Computed values

r²SCAN+D3(BJ) predicts that the (110) surface of Y2ScInN4 (Pmm2) (8.4 Å film) has a VBM depth below vacuum of 3.3 eV. r²SCAN+rVV10 predicts that a free-standing 2D crystal of ordered W₀.₅Mo₀.₅O₃ (Pm) (1 layer) (remark: doubtful) has a VBM depth below vacuum of 9.2 eV. HSE predicts that the (112̄0) surface plane of RbTlI₂ (R3m) (7.4 Å film) has a VBM depth below vacuum of 5.5 eV. optB88-vdW gives a (001) film of CsAgCl2 (about 11 Å thick) a VBM depth below vacuum of 5.7 eV. BLYP gives the (112̄0) surface plane of BaIrSbO₆ (P312) (8.0 Å film) a VBM depth below vacuum of 5.0 eV. LDA predicts that the (112̄0) surface plane of Ga₃Al₂P₄Sb (R3m) (5.9 Å film) has a VBM depth below vacuum of 5.3 eV. r²SCAN predicts that the (001) surface of MgZnSi2O6 (C2/c) (9.9 Å film) has a VBM depth below vacuum of 6.8 eV. GGA-PBEsol gives Se substituting for S (site 2 of 3) in a sheet of W2S3Te (16.7% Se) (remark: doubtful) a VBM depth below vacuum of 5.9 eV. HSE predicts that the (110) surface of Ta2Se3 (P21/m) (8.9 Å film) (remark: doubtful: this k-mesh is coarse for a metal) has a VBM depth below vacuum of 3.8 eV. LDA predicts that the (112̄0) surface plane of In₅N₃P₂ (R3m) (3.7 Å film) has a VBM depth below vacuum of 5.6 eV. HSEsol predicts that the (010) surface of TlCuTiTe3 (P21/m) (3.9 Å film) (remark: doubtful: this k-mesh is coarse for a metal) has a VBM depth below vacuum of 5.9 eV. mTASK gives the (11-20) surface of NaBeP (P-6m2) (9.1 Å film) a VBM depth below vacuum of 4.0 eV. r²SCAN+rVV10 predicts that the (100) surface plane of ordered Mg₀.₇₅Zn₀.₂₅O (P4/nmm) (7.5 Å film) has a VBM depth below vacuum of 4.4 eV. r²SCAN+D3(BJ)-ATM gives the (100) surface plane of baryte (barium sulphate) (13.3 Å film) a VBM depth below vacuum of 5.2 eV. HSE gives the (110) surface plane of SrHN (I4mm) (15.9 Å film) a VBM depth below vacuum of 2.9 eV. r²SCAN+rVV10 predicts that the (112̄0) surface plane of CaRhSb₂ (R3m) (8.5 Å film) has a VBM depth below vacuum of 3.9 eV.